Task: estimate the PBE0-D3(BJ) result for the gas-phase reaction Ba(OtBu)2 → Ba(OH)(OtBu) + Me2C=CH2 (remark: not checked against measurements).
Answer: activation enthalpy at 298 K (one step) 250.8 kJ/mol and activation entropy at 298 K and 1 bar (one step) -8 J/(mol K)

Q: What does r2SCAN+rVV10 give for La-doped wurtzite AlN with La on 8.33% of cation sites ((0001) epitaxial film, -3% biaxial strain, alloy modeled by one Al<sub>44</sub>La<sub>4</sub>N<sub>48</sub> SQS)?
A: The volume per cation site is 21.30 Å³, the c/a ratio is 1.677, the mean internal parameter u is 0.3741 and the mean in-plane stress (positive if tensile) is -13.4 GPa.

Q: What does r2SCAN+rVV10 give for Y-W co-doped m-ZrO<sub>2</sub> (P21/c), 12.5 cat% Y and 6.25 cat% W (σ = 0, single SQS configuration, Zr<sub>26</sub>Y<sub>4</sub>W<sub>2</sub>O<sub>64</sub>) (remark: not checked against measurements)?
A: The Hill bulk modulus is 152 GPa and the Hill shear modulus is 87 GPa.

Q: What does transition-state theory on ωB97M-V//r2SCAN+rVV10 give for the reaction OH* + EtSH → SEt* + H2O (EtSH = ethanethiol) on a-HfO<sub>2</sub> (6.7 OH/nm²) (lateral cell area 1.19 nm², under 10 Pa of gas) (remark: r2SCAN+rVV10 missed its lab check on sticking probabilities; an approximate top, which may be no true saddle; one patch of a glass that a learned potential made)?
A: The Arrhenius activation energy of the reaction from the adsorbed state (250 °C) is 0.53 eV, the log10 of the rate constant of the reaction from the adsorbed state in s⁻¹ (250 °C) is 7.1, the log10 of the reverse rate constant in s⁻¹ (250 °C) is 9.0 and the log10 of the reaction probability per collision (250 °C) is -2.5.

Task: estimate the ωB97M-V//ωB97X-D3(BJ) result for gaseous SnMe2(NH2)2 (name: diamidodimethyltin).
Answer: change in the cation's energy on relaxing from the neutral's geometry -0.70 eV

Q: What does HSE06 give for the H-decorated N dangling bond at an Si–N–Si site close to the Si<sub>2</sub>N<sub>2</sub>O-on-Si(001) interface (within non-crystalline Si<sub>2</sub>N<sub>2</sub>O, 4.6 Å from interface no. 1) (remark: one site in one model; a lower structure may be missing; not checked against measurements)?
A: The binding energy (positive if bound) relative to interstitial H 4.5 Å into the amorphous Si2N2O (Fermi level at the VBM of Si) is 0.75 eV, the binding energy (positive if bound) relative to interstitial H 4.5 Å into the amorphous Si2N2O (Fermi level at mid-gap of Si) is 0.75 eV and the binding energy (positive if bound) relative to interstitial H 4.5 Å into the amorphous Si2N2O (Fermi level at the CBM of Si) is 0.75 eV.

Task: estimate the ωB97X-D3(BJ) result for the reactant complex of the gas-phase abstraction Ru(C2H5)Cp(CO)2 + CH3 → Ru(CH3CH)Cp(CO)2 + CH4 (spin-1/2 state).
Answer: entropy at 298 K and 1 bar relative to the separated reactants -96.4 J/(mol K), total Hirshfeld charge on the first reactant's atoms -0.01 e and net spin population on the first reactant's atoms 0.04

Task: estimate the transition-state theory on r2SCAN+rVV10 result for the reaction Hf(OiPr)4 → Hf(OiPr)3* + OiPr* (Hf(OiPr)4 = tetraisopropoxohafnium) on amorphous MoO<sub>3</sub> with 4.1 OH/nm² (model of the native oxide on Mo) (lateral cell area 1.46 nm², under 10 Pa of gas) (remark: this method missed its lab check on sticking probabilities; from a constrained structure, not a true saddle; includes a rearrangement of the surface; one patch of a glass that a learned potential made; with estimated vibrations).
Answer: log10 of the prefactor of the reaction from the adsorbed state in s⁻¹ (250 °C) 13.1 and log10 of the rate constant of the reaction from the adsorbed state in s⁻¹ (250 °C) 9.6